Simulation summary

1. HfZrSi2 (Pmn21), neutral Hf vacancy, 32-atom cell, from the pure elements: GGA-PBE (remark: doubtful: it includes the strain energy of another functional's geometry) formation enthalpy 3.56 eV
2. TiSi (Cmmm), Va_Ti^{0} center, 32-atom supercell, Si-rich conditions: GGA-PBEsol formation enthalpy 0.43 eV
3. NiMoP2 (P63/mmc), Mo_P^{0} center, 32 atoms per supercell, pure elements as reference: r²SCAN formation enthalpy 3.89 eV
4. GeBi2Sb2Te7 (P3m1), neutral Sb vacancy (site 2 of 2), 36-atom cell, from the pure elements: rVV10 formation enthalpy 1.82 eV
5. Hf2CN (P-3m1), Va_Hf^{0} center, 36 atoms per supercell, pure elements as reference: PET-OMat-S (machine-learned potential) formation enthalpy 5.87 eV
6. ordered SrHf0.5Ti0.5O3 (I4/m), Va_Sr^{0} center, 30 atoms per supercell, pure elements as reference: MACE-MPA-0 (machine-learned potential) formation enthalpy 8.03 eV
7. HfTaCN (R3m), Va_N^{0} center, 28 atoms per supercell, pure elements as reference: PET-OMat-S (machine-learned potential) formation enthalpy 2.17 eV
8. Ti2CN (Amm2), Va_N^{0} center (site 2 of 3), 24 atoms per supercell, pure elements as reference: GGA-PBEsol formation enthalpy 3.01 eV
9. ordered Ge1.5Si1.5N4 (Imm2), Va_N^{0} center (site 4 of 4), 28 atoms per supercell, pure elements as reference: PET-OMat-S (machine-learned potential) formation enthalpy 3.44 eV
10. ordered Mg0.5Hg0.25Zn0.25O (P4/mmm), Zn_Mg^{0} center, 32 atoms per supercell, pure elements as reference: MACE-MPA-0 (machine-learned potential) formation enthalpy 2.79 eV
11. Ti3S5Se, Va_Ti^{0} center (next to 6 S) in a sheet, 27 atoms per supercell, pure elements as reference: PET-OMat-S (machine-learned potential) formation enthalpy 5.57 eV
12. GeSi4C (P3m1), neutral Si-on-C antisite, 24-atom cell, from the pure elements: r²SCAN (remark: doubtful: it includes the strain energy of another functional's geometry) formation enthalpy -1.42 eV
13. 2H-CuGaO2 (P63/mmc), Va_Cu^{0} center, 32 atoms per supercell, pure elements as reference: GGA-PBEsol formation enthalpy 1.12 eV
14. GaB6As (C2), neutral O interstitial, 32-atom cell, from the pure elements: PBE+D3(BJ) (remark: doubtful: it includes the strain energy of another functional's geometry) formation enthalpy -1.12 eV
15. ZnAl3C3 (R3m), N_i^{0} center, 28 atoms per supercell, pure elements as reference: GGA-PBE (remark: doubtful: it includes the strain energy of another functional's geometry) formation enthalpy -0.20 eV
16. CsTlClI (P4mm), Va_Cs^{0} center, 32 atoms per supercell, pure elements as reference: MACE-MPA-0 (machine-learned potential) formation enthalpy 2.94 eV